Computed values

We ran r²SCAN on the sodium strontium osmium oxide NaSr<sub>3</sub>OsO<sub>6</sub> (space group No. 167) and found that its spacing between the uppermost valence band and the next one of like spin is 0.00 eV.

When Ba<sub>4</sub>CaMn<sub>2</sub>MoO<sub>12</sub> (space group No. 160) is calculated with r2SCAN+U, the spacing between the uppermost valence band and the next one of like spin is 0.01 eV.

When the zinc manganese tin oxide ZnMnSn<sub>2</sub>O<sub>6</sub> (space group No. 146) is calculated with r2SCAN+U, the spacing between the uppermost valence band and the next one of like spin is 0.04 eV.

We ran r²SCAN on the gadolinium neptunium nitride Gd<sub>2</sub>NpN<sub>4</sub> (space group No. 55) and found that its spacing between the uppermost valence band and the next one of like spin is 0.00 eV.

We ran r2SCAN+U on Fr<sub>2</sub>CoSiO<sub>4</sub> (space group No. 36) and found that its spacing between the uppermost valence band and the next one of like spin is 0.02 eV.

We ran r²SCAN on the cesium sodium mercury fluoride CsNa<sub>2</sub>HgF<sub>6</sub> (space group No. 12) and found that its spacing between the uppermost valence band and the next one of like spin is 0.14 eV.

When KFeAs (space group P4/nmm) is calculated with r2SCAN+rVV10, the spacing between the uppermost valence band and the next one of like spin is 0.32 eV.

When the strontium hafnium technetium oxide Sr<sub>2</sub>HfTcO<sub>6</sub> (space group No. 225) is calculated with r²SCAN, the spacing between the uppermost valence band and the next one of like spin is 0.40 eV.

We ran r²SCAN on the rubidium lithium ruthenium fluoride Rb<sub>2</sub>LiRuF<sub>6</sub> (space group No. 225) and found that its spacing between the uppermost valence band and the next one of like spin is 0.00 eV.

We ran r2SCAN+U on the sodium uranium bromide NaUBr<sub>6</sub> (space group No. 5) and found that its spacing between the uppermost valence band and the next one of like spin is 0.02 eV.

When SrMo<sub>2</sub>(PO<sub>4</sub>)<sub>3</sub> (space group No. 2) is calculated with r2SCAN+U, the spacing between the uppermost valence band and the next one of like spin is 0.00 eV.

When the rubidium uranium iridium oxide Rb<sub>2</sub>U<sub>3</sub>IrO<sub>12</sub> (space group No. 166) is calculated with r²SCAN, the spacing between the uppermost valence band and the next one of like spin is 0.04 eV.

We ran r2SCAN+U+rVV10 on K3CaMn2Cl9 (space group P-3m1) and found that its spacing between the uppermost valence band and the next one of like spin is 0.00 eV.

We ran r2SCAN+U on the calcium manganese tantalum oxide Ca<sub>2</sub>MnTa<sub>2</sub>O<sub>8</sub> (space group No. 15) and found that its spacing between the uppermost valence band and the next one of like spin is 0.00 eV.

When the lanthanum palladium fluoride LaPdF<sub>6</sub> (space group No. 2) is calculated with r²SCAN, the spacing between the uppermost valence band and the next one of like spin is 0.51 eV.

We ran r2SCAN+U on the calcium vanadium oxide CaV<sub>4</sub>O<sub>10</sub> (space group No. 25) and found that its spacing between the uppermost valence band and the next one of like spin is 0.20 eV.

When KGd2CuSe4 (space group Cmcm) is calculated with r2SCAN+rVV10, the spacing between the uppermost valence band and the next one of like spin is 0.07 eV.

When the calcium zinc cobalt oxide Ca<sub>3</sub>ZnCoO<sub>6</sub> (space group No. 15) is calculated with r2SCAN+U, the spacing between the uppermost valence band and the next one of like spin is 0.03 eV.

We ran r2SCAN+U+rVV10 on Rb<sub>2</sub>VCl<sub>4</sub>F (space group No. 123) and found that its spacing between the uppermost valence band and the next one of like spin is 0.00 eV.

We ran r2SCAN+rVV10 on the mercury indium uranium chloride HgInUCl<sub>6</sub> (space group No. 163) and found that its spacing between the uppermost valence band and the next one of like spin is 0.00 eV.

We ran r2SCAN+rVV10 on the cadmium manganese sulfide Cd<sub>3</sub>MnS<sub>4</sub> (space group No. 215) and found that its spacing between the uppermost valence band and the next one of like spin is 0.00 eV.

We ran r2SCAN+rVV10 on Tl<sub>2</sub>NpGeSe<sub>4</sub> (space group No. 10) and found that its spacing between the uppermost valence band and the next one of like spin is 0.29 eV.

We ran r²SCAN on the sodium protactinium uranium oxide Na<sub>2</sub>PaUO<sub>6</sub> (space group No. 14) and found that its spacing between the uppermost valence band and the next one of like spin is 0.00 eV and its energy offset to the valence-band maximum of the other spin channel is 1.76 eV.

When CsCrP2Se2S5 (space group C2) is calculated with r2SCAN+rVV10, the spacing between the uppermost valence band and the next one of like spin is 0.04 eV.

When NaSn2VBr8 (space group P2/m) is calculated with r2SCAN+U+rVV10, the spacing between the uppermost valence band and the next one of like spin is 0.17 eV.

When the iron indium fluoride FeInF<sub>6</sub> (space group No. 163) is calculated with r2SCAN+U, the spacing between the uppermost valence band and the next one of like spin is 0.00 eV.

When CsPa2Cl8 (space group P-1) is calculated with r2SCAN+rVV10, the spacing between the uppermost valence band and the next one of like spin is 0.25 eV.

When Cs2TlNi2F7 (space group I4/mmm) is calculated with r2SCAN+U, the spacing between the uppermost valence band and the next one of like spin is 0.00 eV.

We ran r2SCAN+U on NaCoCl4 (space group P-1) and found that its spacing between the uppermost valence band and the next one of like spin is 0.00 eV.

When the lanthanum manganese selenide LaMnSe<sub>3</sub> (space group No. 14) is calculated with r2SCAN+rVV10, the spacing between the uppermost valence band and the next one of like spin is 0.07 eV.

We ran r²SCAN on the palladium chromium oxide PdCrO<sub>4</sub> (space group No. 65) and found that its spacing between the uppermost valence band and the next one of like spin is 0.62 eV.

We ran r2SCAN+U on Co<sub>2</sub>(AsO<sub>4</sub>)Cl (space group No. 11) and found that its spacing between the uppermost valence band and the next one of like spin is 0.00 eV.